Calculated properties

| formula | case | method | result |
|---|---|---|---|
| reactant-side complex (gas-phase insertion, Al(CH3)2Cl + SiH2 → Al(SiH2Cl)(CH3)2) | singlet | ωB97X-D3(BJ) | entropy relative to the separated reactants at 298 K and 1 bar -167.2 J/(mol K); aluminum–hydrogen interatomic distance for the additional bond joining the reactants 1.76 Å; Mayer bond order of the extra aluminum–hydrogen bond connecting the two reactant fragments 0.40; carbon–silicon interatomic distance for the additional bond joining the reactants 2.05 Å; Mayer bond order of the extra carbon–silicon bond connecting the two reactant fragments 0.75; net charge of the first reactant fragment from Hirshfeld population analysis 0.07 e |
| reactant complex of the gas-phase ligand exchange MoO2F2 + SiH3N(CH3)2 → MoO2(N(CH3)2)F + SiH3F | singlet | ωB97X-D3(BJ) | entropy relative to the separated reactants at 298 K and 1 bar -191.9 J/(mol K); net charge of the first reactant fragment from Hirshfeld population analysis -0.23 e |
| post-reactive complex in the gas-phase reaction of TaF5 with HI to give TaF4I and HF | singlet | ωB97X-D3(BJ) | entropy relative to the separated reactants at 298 K and 1 bar -125.4 J/(mol K); net charge of the first reactant fragment from Hirshfeld population analysis -0.07 e |
| reactant complex of the gas-phase protolysis Si(CH3)3(N(CH3)2) + HCl → SiCl(CH3)3 + HN(CH3)2 | singlet | ωB97X-D3(BJ) | entropy relative to the separated reactants at 298 K and 1 bar -146.8 J/(mol K); net charge of the first reactant fragment from Hirshfeld population analysis 0.43 e |
| the reactant complex of the gas-phase reaction HfI4 + Si(NH2)4 → Hf(NH2)I3 + SiI(NH2)3 | singlet; second reactant: a molecular model of an amino group; surface modeled: silicon nitride | ωB97X-D3(BJ) | entropy relative to the separated reactants at 298 K and 1 bar -179.4 J/(mol K); hafnium–nitrogen interatomic distance for the additional bond joining the reactants 2.36 Å; Mayer bond order of the extra hafnium–nitrogen bond connecting the two reactant fragments 0.46; net charge of the first reactant fragment from Hirshfeld population analysis -0.38 e |
| product complex of the gas-phase reaction Hf(CH3O)(MeCp)2(CH3) + Si(NH2)4 → Hf(CH3O)(MeCp)2(NH2) + Si(CH3)(NH2)3 | singlet; second reactant: a molecular model of an amino group; surface modeled: silicon nitride | ωB97X-D3(BJ) | entropy relative to the separated reactants at 298 K and 1 bar -159.2 J/(mol K); net charge of the first reactant fragment from Hirshfeld population analysis 0.12 e |
| the product complex of the gas-phase abstraction WF6 + SiH3 → WF5 + SiH3F | doublet | ωB97X-D3(BJ) | entropy relative to the separated reactants at 298 K and 1 bar -111.1 J/(mol K); net charge of the first reactant fragment from Hirshfeld population analysis -0.29 e; excess of spin-up over spin-down electrons on the first reactant's atoms 1.00 |
| the reactant complex of the gas-phase reaction MoH2Cp2 + Si(OH)2(OSiH3)2 → MoH(OSi(OH)(OSiH3)2)Cp2 + H2 | singlet; second reactant: a molecular model of a geminal silanol; surface modeled: silica | ωB97X-D3(BJ) | entropy relative to the separated reactants at 298 K and 1 bar -185.4 J/(mol K); net charge of the first reactant fragment from Hirshfeld population analysis 0.15 e |